First-principles data

* BaPd2Ga5 (Immm): r2SCAN ε1 at 633 nm -11, ε2 at 633 nm 22
* TaCo (Pnma): r2SCAN ε1 at 633 nm 9.5, ε2 at 633 nm 30
* Pr3Sn5 (Cmcm): r2SCAN ε1 at 633 nm 1.8, ε2 at 633 nm 25
* AcRu2B2 (Fddd): r2SCAN ε1 at 633 nm 11, ε2 at 633 nm 18
* NiPd3Sb2 (Cmc21): r2SCAN ε1 at 633 nm -5.6, ε2 at 633 nm 21
* SrCaAu2Ge2 (P-3m1): r2SCAN ε1 at 633 nm -4.8, ε2 at 633 nm 13
* PrAg2Si2 (I4/mmm): r2SCAN ε1 at 633 nm 1.5, ε2 at 633 nm 15
* AgAlSbS4 (Imma): r2SCAN ε1 at 633 nm 8.0, ε2 at 633 nm 1.5
* Li4Ag4Au (I4/mmm): r2SCAN ε1 at 633 nm -17, ε2 at 633 nm 6.0
* Cr3Ni (Pm-3n): r2SCAN ε1 at 633 nm 10, ε2 at 633 nm 29
* LaNiAl (P21/c): r2SCAN ε1 at 633 nm 3.9, ε2 at 633 nm 20
* Sc5Au2Si2 (Cmce): r2SCAN ε1 at 633 nm -0.31, ε2 at 633 nm 16
* MoSi2-type Au2Al: r2SCAN ε1 at 633 nm -7.3, ε2 at 633 nm 20
* Pd9In2Sb (P4/mmm): r2SCAN ε1 at 633 nm -9.0, ε2 at 633 nm 28
* Mg3Sn5 (Cmmm): r2SCAN ε1 at 633 nm -31, ε2 at 633 nm 21
* Mg6AuSn2 (Immm): r2SCAN ε1 at 633 nm 4.6, ε2 at 633 nm 7.6
* MgAuGa3 (P21/m): r2SCAN ε1 at 633 nm -23, ε2 at 633 nm 41
* Sc2SbSe (R-3m): r2SCAN ε1 at 633 nm 4.5, ε2 at 633 nm 8.6
* YPd8Ag2 (C2/m): r2SCAN ε1 at 633 nm -4.2, ε2 at 633 nm 23
* TiPt8 (I4/mmm): r2SCAN ε1 at 633 nm -8.0, ε2 at 633 nm 31
* CaPd5In2 (Immm): r2SCAN ε1 at 633 nm -6.9, ε2 at 633 nm 20
* ordered Hf1.5Zr0.5N (C2/m): r2SCAN ε1 at 633 nm 5.7, ε2 at 633 nm 14
* Sr2CuAu6Al (C2/m): r2SCAN ε1 at 633 nm -7.2, ε2 at 633 nm 15
* Ti2Ni3Cu2 (C2/m): r2SCAN ε1 at 633 nm 11, ε2 at 633 nm 30